rVV10 predicts that C₆H₆N₂O₂Te in P1̄ (at 1.5 GPa) has a minimum optical phonon frequency ω_min at the Γ point (imaginary modes negative) of 40.39 cm-1. GGA-PBEsol predicts that TiNb₅Ir₂ in P4̄m2 has a cell volume per atom of 16.4 Å^3/atom.